Simulation summary

When SiH(CH3)3* → Si(CH3)3* + H* on Cp-precovered Mo(110) (2.3 Cp/nm²) (1.75 nm² of surface per periodic cell) is calculated with optB88-vdW//rev-vdW-DF2 (remark: the same calculation in rev-vdW-DF2 missed its lab check on clean surfaces' barriers; any barrier to entering the layer is left out), the apparent activation energy relative to the gas-phase reactant is -0.69 eV.
When the aqueous cleavage of the Si-B bond of SiH2(OH)-BH3⁻ (a cluster model of boron-doped silicon) by acid hydrolysis with H3O⁺ (direct reaction in 1 M etchant without forming an adduct, 3 extra explicit solvent waters) is calculated with ωB97M-V/C-PCM//B3LYP-D4 (remark: this method missed its lab check; probably too high, as the hydronium must stay beside the bond), the maximum Gibbs energy rise from the reactants or any minimum to a later transition state at 25 °C is 53.4 kJ/mol and the log₁₀(k_TST/s⁻¹) per bond (25 °C, [etchant] = 1 M) is 3.4.
We ran HSE06 on r2SCAN+rVV10 geometries on the polar Pca2₁ phase of ZrO2 with 6.25 cat.% Ga and compensating vacancies on 1.56% of O sites (uniform switching through the tetragonal structure, (111) film, ε_biax = +3%, one quasirandom Zr30Ga2O63 cell) (remark: not checked against measurements; the polar phase is strongly distorted; the tetragonal structure is distorted; the reversed state isn't stable) and found that its kinetic barrier to reach the tetragonal polymorph is 11.0 meV per formula unit.
We ran DFT-r2SCAN on Fe on Ge's site in rutile GeO2 [P42/mnm] (net spin 2 μB at charge 0 and 3 μB at charge -1, in a metastable form at charge -1) (remark: a lower electronic state was found) and found that its generalized coordinate change ΔQ, charge states 0/-1 is 1.15 amu^½ Å and its maximum ionic displacement between the 0 and -1 charge states is 0.12 angstrom.